BEEF-vdW on rescaled rev-vdW-DF2 geometries predicts that Ge in place of one N atom 0.8 Å below the N-terminated ε-TaN(10-11) surface (Ge relaxes off the site) (remark: the same calculation in rev-vdW-DF2 missed its lab check on pure metals) has a substitution energy (Ge taken from solid Ge, N returned to gaseous NH3 minus 3/2 H2) of 1.34 eV and a segregation energy E_seg with respect to the same type of site at a depth of 4.8 Å (negative if this site is favoured) of -4.85 eV.
r2SCAN+rVV10 on rescaled rev-vdW-DF2 geometries gives Ti in place of one Sc atom 2.6 Å below the Al/Sc-terminated Al3Sc(111) surface (remark: the same calculation in rev-vdW-DF2 missed its lab check on pure metals) a Ti_Sc defect formation energy with chemical potentials from solid Ti and solid Sc of 0.21 eV and a segregation energy E_seg with respect to the same type of site at a depth of 4.9 Å (negative if this site is favoured) of -0.05 eV.
RPBE on rescaled rev-vdW-DF2 geometries predicts that one Zn-for-Si substitution 4.4 Å deep in C54-type TiSi₂(111) with Si termination (axes a < b < c) (remark: the same calculation in rev-vdW-DF2 missed its lab check on pure metals; the clean surface is partly reconstructed) has a Zn_Si defect formation energy with chemical potentials from solid Zn and solid Si of 0.88 eV.
RPBE on rescaled rev-vdW-DF2 geometries predicts that Ta in place of one Nb atom 0.7 Å below the Si-terminated NbSi2(10-12) surface (remark: the same calculation in rev-vdW-DF2 missed its lab check on pure metals) has a Ta_Nb defect formation energy with chemical potentials from solid Ta and solid Nb of 0.27 eV and a segregation energy E_seg with respect to the same type of site at a depth of 4.1 Å (negative if this site is favoured) of 0.05 eV.
rev-vdW-DF2 predicts that Hf in place of one Mo atom 2.3 Å below the stepped Mo(321) surface (remark: this method missed its lab check on pure metals) has a Hf_Mo defect formation energy with chemical potentials from solid Hf and solid Mo of -0.45 eV and a segregation energy E_seg with respect to the same type of site at a depth of 4.0 Å (negative if this site is favoured) of 0.00 eV.
rev-vdW-DF2 gives O substituting for one Rh atom at a depth of 2.2 Å in Rh(111) (O relaxes off the site) (remark: this method missed its lab check on pure metals) a formation energy of substitutional O on the Rh site relative to H₂O(g) − H₂(g) and Rh(s) of 3.40 eV and a segregation energy E_seg with respect to the same type of site at a depth of 4.3 Å (negative if this site is favoured) of -0.28 eV.
rev-vdW-DF2 gives Rh-substituted tetragonal MoSi₂(112) (Si-terminated, one Si → Rh, site depth 4.4 Å) (remark: this method missed its lab check on pure metals) a Rh_Si defect formation energy with chemical potentials from solid Rh and solid Si of 2.34 eV.
BEEF-vdW on rescaled rev-vdW-DF2 geometries predicts that one Ga atom filling a single Si vacancy 3.0 Å beneath the Co/Si-terminated (100) facet of CoSi (remark: the same calculation in rev-vdW-DF2 missed its lab check on pure metals; the clean slab may be magnetic) has an energy change on replacing one silicon atom with gallium drawn from gaseous GaH₃ less 3/2 H₂, the removed atom going to solid silicon of -0.55 eV.
RPBE on rescaled rev-vdW-DF2 geometries gives one Ru atom filling a single Ir vacancy 4.4 Å beneath the Al/Ir-terminated (110) facet of IrAl (remark: the same calculation in rev-vdW-DF2 missed its lab check on pure metals) a Ru_Ir defect formation energy with chemical potentials from solid Ru and solid Ir of 0.15 eV.
rev-vdW-DF2 predicts that B in place of one Zr atom 4.3 Å below the Si-terminated ZrSi2(021) surface (axes c < a < b, B relaxes off the site) (remark: this method missed its lab check on pure metals; metastable, as a structure with a displaced host atom lies lower) has an energy change on replacing one zirconium atom with boron drawn from gaseous BH₃ less 3/2 H₂, the removed atom going to solid zirconium of 4.02 eV.
rev-vdW-DF2 predicts that F in place of one Ru atom 4.6 Å below the Ru(10-10) surface (remark: this method missed its lab check on pure metals) has a substitution energy of F for Ru (F referenced to gas-phase HF minus ½ H₂, Ru to solid Ru) of 4.41 eV.
BEEF-vdW on rescaled rev-vdW-DF2 geometries predicts that the Si-terminated TaSi₂(10-12) surface with one Si atom at 4.2 Å depth replaced by N (N relaxes off the site) (remark: the same calculation in rev-vdW-DF2 missed its lab check on pure metals) has an energy change on replacing one silicon atom with nitrogen drawn from gaseous NH₃ less 3/2 H₂, the removed atom going to solid silicon of 3.21 eV.
RPBE on rescaled rev-vdW-DF2 geometries gives a single F-for-Ni substitution 1.4 Å under the terminating Al plane of NiAl(100) (F relaxes off the site) (remark: the same calculation in rev-vdW-DF2 missed its lab check on pure metals; the clean slab may be magnetic; metastable, as the impurity lies over 1 eV lower away from the site) a formation energy of substitutional F on the Ni site, with μ_F from gas-phase HF − ½ H₂ and μ_Ni from ferromagnetic bulk Ni of 1.77 eV.
RPBE on rescaled rev-vdW-DF2 geometries gives Ga substituting for one W atom at a depth of 4.6 Å in W(100) (remark: the same calculation in rev-vdW-DF2 missed its lab check on pure metals) an energy change on replacing one tungsten atom with gallium drawn from gaseous GaH₃ less 3/2 H₂, the removed atom going to solid tungsten of -0.04 eV.
rev-vdW-DF2 gives the Al-terminated RuAl(100) surface with one Al atom at 5.8 Å depth replaced by F (remark: this method missed its lab check on pure metals) a substitution energy of F for Al (F referenced to gas-phase HF minus ½ H₂, Al to solid Al) of 5.73 eV.
rev-vdW-DF2 predicts that O substituting for one Al atom at a depth of 5.5 Å in Al-terminated γ-TiAl(110) (indices of the four-atom cell, O relaxes off the site) (remark: this method missed its lab check on pure metals) has a formation energy of substitutional O on the Al site relative to H₂O(g) − H₂(g) and Al(s) of 0.27 eV.
rev-vdW-DF2 predicts that a single Ni-for-Mo substitution 1.5 Å under the terminating Si plane of Mo₃Si(110) (remark: this method missed its lab check on pure metals) has an E_f(Ni_Mo) referenced to solid Mo and FM bulk Ni of 0.99 eV and a segregation energy E_seg with respect to the same type of site at a depth of 4.1 Å (negative if this site is favoured) of -0.13 eV.
RPBE on rescaled rev-vdW-DF2 geometries predicts that a single Ni-for-Co substitution 3.8 Å under the terminating Si plane of CoSi₂(111) (remark: the same calculation in rev-vdW-DF2 missed its lab check on pure metals; the thin clean slab is slightly more stable with its upper planes slid) has a substitution energy (Ni taken from ferromagnetic solid Ni, Co returned to ferromagnetic solid Co) of 0.02 eV.
BEEF-vdW on rescaled rev-vdW-DF2 geometries predicts that Si substituting for one Ta atom at a depth of 2.2 Å in Ta(110) (remark: the same calculation in rev-vdW-DF2 missed its lab check on pure metals) has a Si_Ta defect formation energy with chemical potentials from solid Si and solid Ta of -0.21 eV and a segregation energy E_seg with respect to the same type of site at a depth of 4.6 Å (negative if this site is favoured) of 0.26 eV.
RPBE on rescaled rev-vdW-DF2 geometries gives a single substitutional Ta impurity in the surface plane of Pt(111) (remark: the same calculation in rev-vdW-DF2 missed its lab check on pure metals) a Ta_Pt defect formation energy with chemical potentials from solid Ta and solid Pt of -2.49 eV and a segregation energy E_seg with respect to the same type of site at a depth of 4.6 Å (negative if this site is favoured) of 1.08 eV.
BEEF-vdW on rescaled rev-vdW-DF2 geometries predicts that a single substitutional Rh impurity in the surface plane of Ir(111) (remark: the same calculation in rev-vdW-DF2 missed its lab check on pure metals) has a Rh_Ir defect formation energy with chemical potentials from solid Rh and solid Ir of -0.15 eV and a segregation energy E_seg with respect to the same type of site at a depth of 4.4 Å (negative if this site is favoured) of -0.07 eV.
BEEF-vdW on rescaled rev-vdW-DF2 geometries predicts that the Cu_Ni defect 0.5 Å beneath the Ni/Si-terminated (111) surface of NiSi (axes b < a < c) (remark: the same calculation in rev-vdW-DF2 missed its lab check on pure metals) has an energy to replace one nickel atom with copper, using solid copper and ferromagnetic solid nickel as reservoirs of 0.72 eV and a segregation energy E_seg with respect to the same type of site at a depth of 4.0 Å (negative if this site is favoured) of -0.55 eV.
r2SCAN+rVV10 on rescaled rev-vdW-DF2 geometries gives Pt in place of one Nb atom 2.2 Å below the Nb(110) surface (remark: the same calculation in rev-vdW-DF2 missed its lab check on pure metals) a Pt_Nb defect formation energy with chemical potentials from solid Pt and solid Nb of -1.50 eV and a segregation energy E_seg with respect to the same type of site at a depth of 4.6 Å (negative if this site is favoured) of 0.61 eV.
BEEF-vdW on rescaled rev-vdW-DF2 geometries predicts that a single Ni-for-Pt substitution 4.0 Å under the terminating Si plane of PtSi(011) (axes b < a < c) (remark: the same calculation in rev-vdW-DF2 missed its lab check on pure metals) has an E_f(Ni_Pt) referenced to solid Pt and FM bulk Ni of 0.29 eV.
r2SCAN+rVV10 on rescaled rev-vdW-DF2 geometries predicts that a single Ni-for-Ti substitution 4.0 Å under the terminating Al plane of Al₃Ti(110) (remark: the same calculation in rev-vdW-DF2 missed its lab check on pure metals) has an E_f(Ni_Ti) referenced to solid Ti and FM bulk Ni of 1.05 eV.
RPBE on rescaled rev-vdW-DF2 geometries predicts that a single O-for-Si substitution 0.4 Å under the terminating Sc plane of ScSi(010) (axes c < a < b, O relaxes off the site) (remark: the same calculation in rev-vdW-DF2 missed its lab check on pure metals; metastable, as a structure with a displaced host atom lies lower) has a formation energy of substitutional O on the Si site relative to H₂O(g) − H₂(g) and Si(s) of -0.28 eV and a segregation energy E_seg with respect to the same type of site at a depth of 5.4 Å (negative if this site is favoured) of -0.74 eV.
r2SCAN+rVV10 on rescaled rev-vdW-DF2 geometries predicts that a single substitutional Pt impurity in the surface plane of Pd(111) (remark: the same calculation in rev-vdW-DF2 missed its lab check on pure metals) has a Pt_Pd defect formation energy with chemical potentials from solid Pt and solid Pd of -0.04 eV and a segregation energy E_seg with respect to the same type of site at a depth of 4.5 Å (negative if this site is favoured) of 0.08 eV.
RPBE on rescaled rev-vdW-DF2 geometries predicts that O substituting for one Cu atom at a depth of 2.1 Å in Cu(111) (O relaxes off the site) (remark: the same calculation in rev-vdW-DF2 missed its lab check on pure metals) has a formation energy of substitutional O on the Cu site relative to H₂O(g) − H₂(g) and Cu(s) of 2.84 eV and a segregation energy E_seg with respect to the same type of site at a depth of 4.1 Å (negative if this site is favoured) of -0.05 eV.
PBEsol on r2SCAN geometries gives substitutional Ir on the Ti site in amorphous Ti₃₅Al₁₅N₅₀ (mean over sites) (remark: not checked against measurements; a learned potential made the glass) a substitution energy relative to bulk Ir and bulk Ti of 3.60 eV.
rev-vdW-DF2 gives Si-terminated MnP-type RhSi(011) with C substituted for one Rh atom 3.3 Å below the surface (axes b < a < c, C relaxes off the site) (remark: this method missed its lab check on pure metals; a whole plane shifted sideways, so it may depend on the slab's size) a substitution energy of C for Rh (C referenced to gas-phase CH₄ minus 2 H₂, Rh to solid Rh) of 4.74 eV.
BEEF-vdW on rescaled rev-vdW-DF2 geometries gives Ag in place of one Cu atom 1.0 Å below the Al-terminated θ-CuAl2(001) surface (remark: the same calculation in rev-vdW-DF2 missed its lab check on pure metals) an Ag_Cu defect formation energy with chemical potentials from solid Ag and solid Cu of 0.55 eV and a segregation energy E_seg with respect to the same type of site at a depth of 3.5 Å (negative if this site is favoured) of -0.39 eV.
rev-vdW-DF2 predicts that Ta in place of one Si atom 0.5 Å below the Si-terminated tetragonal WSi2(112) surface (remark: this method missed its lab check on pure metals) has a Ta_Si defect formation energy with chemical potentials from solid Ta and solid Si of 1.24 eV and a segregation energy E_seg with respect to the same type of site at a depth of 4.4 Å (negative if this site is favoured) of -0.28 eV.